According to hybrid DFT (HSE06), a neutral vacancy on the Ta sublattice in rhombohedral Ta3ZrCa3N8 (space group R-3m) (30-atom cell) has a N(E) within ~0.4 eV of E_F of 0.209 states/eV per atom. At the HSE03 level, Sn substituting for In in Sr2MgIn2 (space group P4/mbm) (1 in 12) shows a N(E) within ~0.4 eV of E_F of 0.687 states/eV per atom.